Computed values

When triclinic Ag8Al6RhHfF32 (P-1) is calculated with r2SCAN (remark: the magnetic order is undecided), the max. atomic moment is 0.72 μ_B, the saturation magnetic polarisation Js is 0.02 T and the magnetic energy difference ΔE = E_other − EFM (lowest-energy other order) is 0.0 meV per magnetic atom.

We ran r2SCAN on cubic Ni12Si (Im-3) and found that its max. atomic moment is 0.68 μ_B, its saturation magnetic polarisation Js is 0.61 T, its magnitude of the spin polarisation of the Fermi-level density of states is 69 % and its magnetic energy difference ΔE = E_other − EFM (lowest-energy other order) is 46 meV per magnetic atom.

We ran r2SCAN on Mn2Co11Pt7 (P-1) and found that its max. atomic moment is 3.77 μ_B, its saturation magnetic polarisation Js is 1.42 T, its magnitude of the spin polarisation of the Fermi-level density of states is 52 % and its magnetic energy difference ΔE = E_other − EFM (lowest-energy other order) is 18 meV per magnetic atom.

We ran r2SCAN+U on orthorhombic Li2MnFeO4 (Imma) (remark: the magnetic order is undecided) and found that its max. atomic moment is 3.97 μ_B, its saturation magnetic polarisation Js is 0.80 T and its magnetic energy difference ΔE = E_other − EFM (lowest-energy other order) is -25 meV per magnetic atom.

When monoclinic Li2VF6 (P2/m) is calculated with r2SCAN (remark: the magnetic order is undecided), the max. atomic moment is 0.78 μ_B, the saturation magnetic polarisation Js is 0.12 T and the magnetic energy difference ΔE = E_other − EFM (lowest-energy other order) is 0.0 meV per magnetic atom.

When orthorhombic Ba2O (Ibam) is calculated with r2SCAN+rVV10 (remark: the magnetic order is undecided), the max. atomic moment is 0.01 μ_B, the saturation magnetic polarisation Js is 0.02 T and the magnitude of the spin polarisation of the Fermi-level density of states is 20 %.

When triclinic Al8V7O24(PO4) (P1) is calculated with HSE06 (remark: the magnetic order is undecided), the max. atomic moment is 1.40 μ_B, the saturation magnetic polarisation Js is 0.18 T and the magnetic energy difference ΔE = E_other − EFM (lowest-energy other order) is 0.0 meV per magnetic atom.

When tetragonal MnFe3 (P4/mmm) is calculated with r2SCAN, the max. atomic moment is 3.18 μ_B, the saturation magnetic polarisation Js is 0.00 T, the magnitude of the spin polarisation of the Fermi-level density of states is 0.00 % and the magnetic energy difference ΔE = E_other − EFM (lowest-energy other order) is -42 meV per magnetic atom.